Crystal & Symmetry & Method & Result \\
\hline
RbBaUO4 & I4mm & r2SCAN+U & magnetic moment per atom 0.0 μ_B/atom \\
La2FeSn4 & Amm2 & r²SCAN & DOS(EF) 0.44 per eV per atom \\
Ag2ZnAl & Imm2 & r²SCAN & Ag 4d PDOS at EF (states/eV/Ag atom) 0.031; Zn 3d PDOS at EF (states/eV/Zn atom) 0.005; Al 3p PDOS at EF (states/eV/Al atom) 0.27 \\
La2RhPt3P4 & P-4m2 & r²SCAN & average Bader charge of La 1.65 e; average Bader charge of Rh -0.29 e; average Bader charge of Pt -0.66 e; average Bader charge of P -0.26 e \\
Ca2CrHfO6 & P2_1/c & r2SCAN+U & calculated Eg (direct) 0.83 eV; calculated band gap including spin-orbit coupling 0.76 eV \\
Mg4Pd2CuAu & R-3m & r²SCAN & V/N 16 A^3/atom \\
Mg3In4Bi5 & C2/m & r2SCAN+rVV10 & unscreened free-electron (Drude) plasma energy 3.74 eV; smallest eigenvalue of the unscreened plasma frequency tensor 3.17 eV; energy of the lowest plasmon mode 12.08 eV; negative of the ratio of the real to the imaginary part of the permittivity at 633 nm 0.29; solar-weighted absorptance of an optically thick sample 33 %; visible light transmittance of a 10 nm film 15 % \\
Hf3Zr5N8 & R-3m & r²SCAN & Hf 5d PDOS per atom integrated over occupied states 2.3; normalized first moment of the occupied Hf 5d projected density of states about EF -4.88 eV; Zr 4d PDOS per atom integrated over occupied states 2.5; normalized first moment of the occupied Zr 4d projected density of states about EF -4.20 eV; N 2p PDOS per atom integrated over occupied states 4.1; normalized first moment of the occupied N 2p projected density of states about EF -5.55 eV \\